F-43m BeS(110) on I-42d AgAlS2(101); r2SCAN+rVV10; ideal work of separation 0.40 J/m2; smallest cross-interface atomic separation 2.09 Å; dipole potential step across the interface -0.03 eV